- ZnCd5S3Se3 [R3, #146], neutral missing Cd atom (site 1 of 3), 24-atom cell: DFT (r2SCAN) (remark: doubtful: the moment doesn't fit the electron count, so bands are partly filled on this k-mesh) calculated largest eigenvalue gap in the neighborhood of the Fermi level 1.082 eV, calculated energy gap between occupied and unoccupied states 0.000 eV